VNi2Ga [I4/mmm, #139] by DFT-PBEsol (remark: doubtful) → lattice constant c 6.090 Å
CuNi3Sn2Sb [Cm, #8] by DFT-r2SCAN → elastic Debye temperature 306.4 K